formula	space group	theory	remark	energy of mixing from Mg2Cd3In3 and Zn2Cd3In3 in the Cm structure [meV/atom]
ordered Mg1.5Zn0.5Cd3In3	P1, #1	PET-OMat-S (machine-learned potential)	doubtful: the cell and its end members may not have kept one structure	3.551